Calculated properties

crystal  symmetry  method  net magnetic moment μ [μB per atom]
Mn7Sb10O18Br8  P-1  r2SCAN+U+rVV10  0.00